Simulation summary

PET-OMAD-S (machine-learned potential) gives Pd8Zn3P2 in Cmmm (remark: doubtful: it relaxed to a cell whose proportions differ from the given one's by over 8%) a formation energy from the elements of -0.5 eV atom⁻¹.